Calculated properties

At the r²SCAN level, Ce5Cr2S12 in C2/m shows a principal EFG component V<sub>zz</sub> at the Cr site of 0.71 ×10²¹ V/m², an asymmetry parameter η of the Cr EFG tensor of 0.97, an absolute value of the nuclear quadrupole coupling constant of chromium of 2.57 MHz and a highest Cr NQR frequency of 1.47 MHz. At the HSE06 level, F6 Mg1 Na3 in R-3 shows a theoretical E<sub>gap</sub> of 0.36 eV. According to r²SCAN + spin-orbit coupling, holes in AgMgAlF6 in P-31c (remark: The holes are so heavy that they may hop rather than move in bands, which the calculation assumes) has a maximum S²σ/τ at 300 K of 19 ×10¹⁰ W/(m K² s). At the r²SCAN level, amorphous Sc1O1.09N0.27 on SiGe (remark: a learned potential made the glass; this method failed its lab check) shows a mass density of the insulator of 3.675 g cm⁻³ and an insulator's high-frequency relative permittivity ε<sub>∞</sub> of 4.837.